At the PBEsol level, a (110)-oriented surface of orthorhombic scandium zinc nitride (Sc3ZnN) (space group Cmcm, orthorhombic) (d_slab = 6.3 Å) shows a surface energy per unit area of 1.54 J/m^2.
According to r2SCAN+SOC, a (100)-oriented surface of orthorhombic Ba3Cl2Si (space group Immm, orthorhombic) (d_slab = 7.0 Å) (remark: doubtful: it includes the strain energy of another functional's geometry) has a surface energy per unit area of 0.56 J/m^2.
According to PET-MAD-S 1.6 (machine-learned potential), the (110) surface of SrAg3Ga2 (space group C2/m) (12.4 Å film) has a surface energy per unit area of 0.93 J/m^2.
At the r2SCAN+D3(BJ)-ATM level, a (11-20)-oriented surface of rhombohedral scandium monoxide (ScO) (space group R-3m, rhombohedral) (d_slab = 6.6 Å) shows a surface energy per unit area of 1.30 J/m^2.
According to PBEsol, a (010)-oriented surface of monoclinic barium magnesium arsenide (Ba3Mg2As4) (space group C2/m, monoclinic) (d_slab = 9.1 Å) has a surface energy per unit area of 0.78 J/m^2.
At the LDA level, a (001)-oriented surface of monoclinic La-Pd-Au compound La2Pd2Au3 (space group C2/m, monoclinic) (d_slab = 20.1 Å) (remark: doubtful: it includes the strain energy of another functional's geometry) shows a surface energy per unit area of 1.40 J/m^2.
According to HSE06, a (101)-oriented surface of tetragonal W-Pd-Cu compound WPd5Cu4 (space group P4/mmm, tetragonal) (d_slab = 11.0 Å) (remark: doubtful: it includes the strain energy of another functional's geometry) has a surface energy per unit area of 1.71 J/m^2.
According to SG4, a (100)-oriented surface of tetragonal Zr-Mo compound ZrMo4 (space group I4/m, tetragonal) (d_slab = 14.3 Å) (remark: doubtful: it includes the strain energy of another functional's geometry) has a surface energy per unit area of 2.86 J/m^2.
According to r2SCAN, the (11-20) surface of Y2AsSb (space group P63/mmc) (10.4 Å film) has a surface energy per unit area of 1.19 J/m^2.
At the PBEsol level, a (010)-oriented surface of orthorhombic Mn-Fe-Ni compound MnFe4Ni (space group Amm2, orthorhombic) (d_slab = 8.5 Å) shows a surface energy per unit area of 2.73 J/m^2.
According to HSE12s, a (100)-oriented surface of tetragonal CN2Ti3 (space group P4/nmm, tetragonal) (d_slab = 7.5 Å) (remark: doubtful: it includes the strain energy of another functional's geometry) has a surface energy per unit area of 3.40 J/m^2.
At the r2SCAN level, a (100)-oriented surface of monoclinic Ru-Cu-Al compound Ru2CuAl6 (space group C2/m, monoclinic) (d_slab = 16.7 Å) shows a surface energy per unit area of 1.70 J/m^2.
At the HSE06 level, a (101)-oriented surface of tetragonal titanium germanide (Ti2Ge) (space group I4/mcm, tetragonal) (d_slab = 15.6 Å) (remark: doubtful: it includes the strain energy of another functional's geometry) shows a surface energy per unit area of 2.01 J/m^2.
At the LDA (VWN) level, a (110)-oriented surface of tetragonal Zr-Nb-In compound Zr2NbIn (space group P4/mmm, tetragonal) (d_slab = 12.4 Å) (remark: doubtful: it includes the strain energy of another functional's geometry) shows a surface energy per unit area of 1.83 J/m^2.
According to LDA, a (010)-oriented surface of orthorhombic Mg-Zr-Ni compound MgZrNi2 (space group Amm2, orthorhombic) (d_slab = 8.4 Å) (remark: doubtful: it includes the strain energy of another functional's geometry) has a surface energy per unit area of 1.88 J/m^2.
At the HSE06 level, a (11-20)-oriented surface of rhombohedral Mg-Y-Bi compound Mg3Y4Bi (space group R-3m, rhombohedral) (d_slab = 8.0 Å) (remark: doubtful: it includes the strain energy of another functional's geometry) shows a surface energy per unit area of 0.88 J/m^2.
According to MACE-MPA-0 (machine-learned potential), a (10-10)-oriented surface of hexagonal Th-Ni-Al compound ThNiAl (space group P-62m, hexagonal) (d_slab = 12.0 Å) has a surface energy per unit area of 1.32 J/m^2.
According to PET-OMAD-S (machine-learned potential), a (100)-oriented surface of tetragonal Nb-Mo compound NbMo (space group P4/nmm, tetragonal) (d_slab = 9.0 Å) has a surface energy per unit area of 2.63 J/m^2.
At the PET-OMat-S (machine-learned potential) level, a (001)-oriented surface of orthorhombic dibarium silicide (Ba2Si) (space group Pnma, orthorhombic) (d_slab = 5.0 Å) shows a surface energy per unit area of 0.25 J/m^2.
According to r2SCAN+SOC, a (100)-oriented surface of tetragonal V-Ir compound V8Ir (space group I4/mmm, tetragonal) (d_slab = 13.3 Å) (remark: doubtful: it includes the strain energy of another functional's geometry) has a surface energy per unit area of 3.13 J/m^2.
At the MACE-MPA-0 (machine-learned potential) level, the (010) surface of Ni3Cu7 (space group C2/m) (7.1 Å film) shows a surface energy per unit area of 1.66 J/m^2.
According to r2SCAN, a (001)-oriented surface of orthorhombic Hf-Zr-Bi compound HfZrBi (space group Pnma, orthorhombic) (d_slab = 14.2 Å) has a surface energy per unit area of 1.44 J/m^2.
According to vdW-DF3-opt1, a (010)-oriented surface of monoclinic Sr-Mg-Al compound Sr3Mg2Al4 (space group C2/m, monoclinic) (d_slab = 9.6 Å) (remark: doubtful: it includes the strain energy of another functional's geometry) has a surface energy per unit area of 0.81 J/m^2.
According to CHGNet 0.3.0 (machine-learned potential), the (110) surface of CoPt8 (space group I4/mmm) (5.8 Å film) has a surface energy per unit area of 1.22 J/m^2.
At the r2SCAN level, a (0001)-oriented surface of trigonal La-Pd-Zn compound La2Pd6Zn (space group P-3m1, trigonal) (d_slab = 11.7 Å) shows a surface energy per unit area of 1.01 J/m^2.
According to PET-OMat-S (machine-learned potential), a (010)-oriented surface of monoclinic yttrium hafnium nitride (YHf5N6) (space group C2/m, monoclinic) (d_slab = 9.6 Å) has a surface energy per unit area of 2.56 J/m^2.
According to r2SCAN+D3(BJ)-ATM, the (10-10) surface of MgCu2In (space group P63/mmc) (11.3 Å film) has a surface energy per unit area of 1.61 J/m^2.
At the LDA level, a (001)-oriented surface of cubic AsPtSb (space group P2_13, cubic) (d_slab = 15.6 Å) (remark: doubtful: it includes the strain energy of another functional's geometry) shows a surface energy per unit area of 1.12 J/m^2.
At the PET-OMat-S (machine-learned potential) level, a (110)-oriented surface of tetragonal Co-Ni-Cu compound CoNi3Cu2 (space group P4mm, tetragonal) (d_slab = 3.5 Å) shows a surface energy per unit area of 2.13 J/m^2.
At the r2SCAN+D3(BJ) level, a (010)-oriented surface of monoclinic titanium selenide (Ti2Se3) (space group P2_1/m, monoclinic) (d_slab = 8.8 Å) shows a surface energy per unit area of 0.99 J/m^2.
According to PET-OMat-S (machine-learned potential), a (11-20)-oriented surface of rhombohedral Cu-Al compound Cu3Al4 (space group R3m, rhombohedral) (d_slab = 4.1 Å) (remark: doubtful: the cells may differ in a second way, such as a distortion that only some of them made, so their differences needn't come from the stated change) has a surface energy per unit area of 1.14 J/m^2.
According to HISS, a (100)-oriented surface of tetragonal Y-Pd compound Y3Pd2 (space group P4/mbm, tetragonal) (d_slab = 15.4 Å) (remark: doubtful: it includes the strain energy of another functional's geometry) has a surface energy per unit area of 1.20 J/m^2.